Formula  Symmetry  System  Theory  Remark  Result  observed
Ta2SnS4Se2  P3m1  -  HSE06+D3(BJ)  -  density of states N(E) averaged over approximately E_F ± 0.2 eV 0.397 states/eV per atom  -
DySH  P-6m2  -  MACE-MPA-0 (machine-learned potential)  -  elastic stiffness c44 61.82 GPa; Poisson's ratio (Voigt–Reuss–Hill average) 0.222; polycrystalline longitudinal elastic wave velocity v_l 5.308 km/s; transverse acoustic velocity v_T in polycrystalline form 3.172 km/s; Θ_D (elastic) 421.8 K  -
Lu2Cr2C3  C2/m  +1.6% biaxial strain in the (100) plane  r2SCAN meta-GGA  -  lattice parameter along the a axis 10.30 angstrom; unit-cell parameter b 3.322 angstrom; lattice parameter c 5.523 angstrom; ρ_calc 9.014 g/cc; mean distance to the closest neighbouring atom 2.053 angstrom; min. Lu–1NN distance 2.390 angstrom  -
Sn3SSe5  Cm  -  rev-vdW-DF2  doubtful  m_h* (harmonic average over directions) 0.630 m₀  -
YCoIr4  Cmmm  at 5 GPa  GGA-PBEsol  -  atomic volume 16 Å³/atom  -
MgTiF6  P-31c  -  HSE06+BSE  -  median energy of optical excitations 9.336 eV  -
VMo2NbS8  P2/m  -  r2SCAN meta-GGA  -  ρ_calc 4.632 g/cc; mean distance to the closest neighbouring atom 2.381 angstrom; lattice parameter along the a axis 6.039 angstrom; unit-cell parameter b 3.245 angstrom; lattice parameter c 10.84 angstrom; angle between the a and c axes of the conventional cell 90.61 °  -
rock-salt titanium carbide  Fm-3m  +0.5% uniaxial strain along [110]  r2SCAN meta-GGA  -  ρ_calc 4.875 g/cc; mean distance to the closest neighbouring atom 2.164 angstrom; min. C–1NN distance 2.164 angstrom; maximum distance from C to its first-shell neighbors 2.171 angstrom; average lateral strain -0.108 %  unstrained TiC (face-centred cubic, Fm-3m): density 4.93 g/cm³ (298 K)
MgPd2Ag  P4/mmm  -  r2SCAN meta-GGA  -  density of states N(E) averaged over approximately E_F ± 0.2 eV 0.246 states/eV per atom; mean carrier speed at the Fermi energy 8.171 10⁵ m/s; Hill-averaged shear modulus G_H 42.83 GPa; VRH Young's modulus 115.2 GPa; elastic stiffness c11 177.2 GPa; elastic stiffness c12 76.17 GPa  -
Mn7CuO8  P4/mmm  on the lattice of Mg7CuO8  r2SCAN meta-GGA  -  net spin moment 2.1 μB per atom  -
CaFePdGe2  I-4m2  -  GGA-PBEsol  not the ground state  elastic stiffness c44 47.38 GPa; largest local magnetic moment (spin contribution) 1.666 μB  -
brownmillerite Sr2Fe2O5  Pbcm  -0.8% uniaxial strain along [010]  r2SCAN meta-GGA  -  maximum distance from O to its first-shell neighbors 1.949 angstrom; average lateral strain 0.251 %  -
half-Heusler YNiSb  -  -1.6% biaxial strain in the (001) plane  SCAN  -  strain energy 8.707 meV/atom; ⟨σ_∥⟩ (tension positive) -4.151 GPa  -
CrIr4  I4/m  -  SevenNet-l3i5 (machine-learned potential)  -  bulk modulus K 335 GPa  -
SrHg2InBi  C2/m  +2% biaxial strain in the (010) plane  HSE06 hybrid DFT  -  density of states N(E) averaged over approximately E_F ± 0.2 eV 0.170 states/eV per atom  -
Ca3TiAl2O9  P-3m1  -  GGA-PBEsol  -  density of states N(E) averaged over approximately E_F ± 0.4 eV 0.468 states/eV per atom  -
Ga2B4N5Sb  P3m1  -  HSE06 hybrid DFT  -  density of states N(E) averaged over approximately E_F ± 0.4 eV 0.131 states/eV per atom  -
iron selenide  P63/mmc  -  MACE-MPA-0 (machine-learned potential)  -  formation energy per atom -0.1 eV atom⁻¹  formation enthalpy -75 kJ/mol (NiAs type, 298 K)
Cs4AuH3  Fmmm  Fmm2 order  GGA-PBEsol  -  formation energy per atom -0.2 eV atom⁻¹  -
manganese sulfide  I-4m2  -  HSE03  -  net spin moment 0.0 μB per atom  -
NaCaLaBr6  P3  -  PET-MAD-S 1.6 (machine-learned potential)  -  bulk modulus K 36 GPa  -
CoCuAuAgSn4  Cm  -  GGA-PBEsol  -  formation energy per atom -0.1 eV atom⁻¹  -
ordered Hg0.5Zn0.5Se0.5Te0.5  Pmn21  +0.5% uniaxial strain along [100]  r2SCAN meta-GGA  -  strain energy 0.093 meV/atom; σ_uniaxial (tensile > 0) 0.233 GPa  -
ordered ScTe0.75Se0.25  Fm-3m  -  r2SCAN meta-GGA  -  ρ_calc 5.441 g/cc; mean distance to the closest neighbouring atom 2.846 angstrom; lattice parameter along the a axis 11.61 angstrom  -
ordered Mg1.5Zn0.5PbS2Se  P1  -  r2SCAN meta-GGA  -  electron effective mass m* 0.60 m₀  -
C10H12Br2CuN4O2  P-1  at 4 GPa  optB86b-vdW  -  largest local magnetic moment (spin contribution) 0.000 μB  -
BaCu2O3  Cmmm  +0.5% biaxial strain in the (001) plane  PBEsol+DMFT  -  largest persistent d-electron local moment in the paramagnet 0.797 μB; instantaneous d-shell moment (maximum over sites) 0.923 μB  -
CsSbTe2  R3m  -  vdW-DF2  -  Hill-averaged shear modulus G_H 11.64 GPa; VRH Young's modulus 29.90 GPa; elastic stiffness c11 34.82 GPa; elastic stiffness c12 15.24 GPa; elastic stiffness c13 16.48 GPa  -
YPd6Sb  P4/mmm  +2.4% uniaxial strain along [001], other dimensions held  PET-MAD-S 1.6 (machine-learned potential)  -  strain energy 5.573 meV/atom; σ_uniaxial (tensile > 0) 4.374 GPa  -
ordered Cs0.25Rb0.75Na0.5Li0.5Te  Fmm2  -  r2SCAN meta-GGA  -  electron effective mass m* 0.25 m₀  -
CS14  R-3m  -  mBEEF  -  m_h* (harmonic average over directions) 2.754 m₀  -
Y5CuIn4  P4/mmm  -  GGA-PBEsol  -  density of states N(E) averaged over approximately E_F ± 0.2 eV 0.688 states/eV per atom  -